HSE06 predicts that Cl_O in melt-quenched amorphous LaO (atomic ratio La:O = 40:60) (site-averaged) (remark: this method failed its lab check; a learned potential made the glass; the carrier often lies away from the defect) has a (+/0) level relative to the valence band maximum of 4.14 eV, a (+/0) level's depth below the conduction band minimum of 0.64 eV, a (0/−) level relative to the valence band maximum of 4.39 eV and a (0/−) level's depth below the conduction band minimum of 0.38 eV.

HSE06 predicts that Sc on Hf's site in amorphous HfO2 (mean over sites) (remark: this method failed its lab check; a learned potential made the glass) has a (0/−) level relative to the valence band maximum of 1.10 eV and a (0/−) level's depth below the conduction band minimum of 4.52 eV.

HSE06 predicts that C_i in melt-quenched amorphous ZrO (atomic ratio Zr:O = 33.3:66.7) (site-averaged) (remark: this method failed its lab check; a learned potential made the glass) has a (4+/3+) level relative to the valence band maximum of 3.62 eV, a (4+/3+) level's depth below the conduction band minimum of 1.59 eV, a (3+/2+) level relative to the valence band maximum of 2.27 eV, a (3+/2+) level's depth below the conduction band minimum of 2.94 eV, a (2+/+) level relative to the valence band maximum of 3.85 eV and a (2+/+) level's depth below the conduction band minimum of 1.36 eV.

HSE06 predicts that holes trapped by the film itself in melt-quenched amorphous LaSiO (atomic ratio La:Si:O = 18.2:18.2:63.6) (site-averaged) (remark: this method failed its lab check; a learned potential made the glass) has a (2+/+) level relative to the valence band maximum of 1.79 eV, a (2+/+) level's depth below the conduction band minimum of 4.05 eV, a (+/0) level relative to the valence band maximum of 1.02 eV, a (+/0) level's depth below the conduction band minimum of 4.81 eV, a (2+/0) level relative to the valence band maximum of 1.41 eV and a (2+/0) level's depth below the conduction band minimum of 4.43 eV.